DFT results

LaAgPt2Al2 (space group Cccm) | rSCAN (remark: doubtful: it includes the strain energy of another functional's geometry) | mixing energy relative to LaAg<sub>3</sub>Al<sub>2</sub> and LaPt<sub>3</sub>Al<sub>2</sub> in the P6/mmm structure: 23.53 meV per atom
ordered ZnPbSe<sub>0.5</sub>S<sub>1.5</sub> (space group Pm, No. 6) | HSE06 | average nearest-neighbor distance at the 4-coordinate Pb site: 2.932 Å